First-principles data

We ran PBE on the (100) surface of TaVP<sub>2</sub> (Imm2) (9.7-Å-thick slab) and found that its calculated band gap is 0.0 eV.